Calculated properties

[rev-vdW-DF2] reaction Rh(C2H4)2(Cp)* → Rh(C2H4)(Cp)* + C2H4* on Rh(111) precovered with 7.6 CO per nm², in-plane cell area 1.57 nm²: breaking Rh-C bond distance at the TS = 4.04 Å, imaginary frequency of the transition state (magnitude, rigid slab) = 92 cm⁻¹, net adsorbate charge at the transition state from Bader analysis = 0.57 e, ΔZPE‡ (forward) = -0.02 eV